First-principles data

Formula, Space group, System, Method, Remark, Result, experiment
In4 V1, "Im3̄m, No. 229", -, GGA-PBEsol, -, density of electronic states g(E) within roughly 0.2 eV on either side of the Fermi level 0.639 states/eV per atom; electron spin polarization in an energy window around EF -48.85 %; Hill-averaged shear modulus GH 39.92 GPa; polycrystalline Young's modulus (Hill) 99.85 GPa; single-crystal elastic constant C11 114.2 GPa; single-crystal elastic constant C12 42.91 GPa, -
Pb2Mg3SnS6, P3m1, -, optB88-vdW, -, V/N 22.4 Å³ per atom, -
Ag₂SiO₃ (silver metasilicate), "P2₁2₁2₁, No. 19", "[010] axis strained by +1.6%, remaining dimensions unchanged", r²SCAN, -, effective mass of electrons 0.50 m0, -
ZrAl2, P6222, -, WC, -, calculated energy band gap 0.00 eV, "ZrAl2 (P63/mmc): band gap 0 eV (a metal, no gap)"
Pd2NiSi4, C2/m, -1.6% uniaxial strain along [100], GGA-PBEsol, doubtful: it relaxed to a cell whose proportions differ from the given one's by over 8%, V/N 14.5 Å³ per atom, -
Co1 Mn2 Ni2 Pt1, "P4mm, No. 99", -, GGA-PBEsol, -, density of electronic states g(E) within roughly 0.2 eV on either side of the Fermi level 1.321 states/eV per atom; electron spin polarization in an energy window around EF 11.21 %; maximum site-projected spin moment 3.125 μB; M_orb for the most magnetic atomic species 0.000 μB; Hill-averaged shear modulus GH 56.58 GPa; polycrystalline Young's modulus (Hill) 153.1 GPa, -
YZnPS, R-3m, -, r2SCAN+D3(BJ), -, effective mass of electrons 0.38 m0, -
Ag7 Cu1, "I4/mmm, No. 139", -, SevenNet-0 (machine-learned potential), doubtful, V/N 17.4 Å³ per atom, -
Al2 As2 In3 P3, "R3m, No. 160", -, PET-OMAD-S (machine-learned potential), -, V/N 24.4 Å³ per atom, -
Br4 C6 F8 N2 O6, "P1̄, No. 2", -, r2SCAN+D3(BJ), doubtful, directional harmonic mean hole mass ⟨1/mh*⟩⁻¹ 3.746 m0, -
S3 V1, "Cmcm, No. 63", cell parameters taken from NbS₃, r2SCAN+D3(BJ), -, maximum site-projected spin moment 1.176 μB; density of electronic states g(E) within roughly 0.2 eV on either side of the Fermi level 0.093 states/eV per atom; electron spin polarization in an energy window around EF 99.83 %, -
YRu3AlBi, P-6m2, -, AM05, -, magnetic moment 0.00 μB per atom, -
Ba1 Ni1 O5 Pd1 Y1, "P4mm, No. 99", cell parameters taken from BaYCuNiO₅, r²SCAN, -, reflectance R at λ = 589 nm 38.42 %; real part of the complex refractive index at 589 nm 1.823; extinction coefficient k at 589 nm 1.968; real part of the complex refractive index at 193 nm 2.050; extinction coefficient k at 193 nm 0.661, -
TaV6, I4/mmm, -, PET-MAD-S 1.6 (machine-learned potential), -, "single-crystal elastic constant C44 16.45 GPa; Poisson's ratio from the Hill-averaged bulk and shear moduli 0.406; speed of sound (longitudinal, polycrystalline) 4.631 km/s; polycrystalline shear wave velocity 1.845 km/s; Debye temperature ΘD from the average sound velocity 256.7 K", -
Au1 Bi1 Sn2, "P4/mmm, No. 123", -, GGA-PBEsol, -, calculated density 10.78 g/cc; average nearest-neighbour interatomic distance 3.104 Å; lattice constant a 3.453 Å; c 8.311 Å; minimum nearest-neighbour distance for Au 2.991 Å, -
Al (aluminum), "Pm3̄n, No. 223", -, DFT-LDA, -, density of electronic states g(E) within roughly 0.2 eV on either side of the Fermi level 0.391 states/eV per atom, -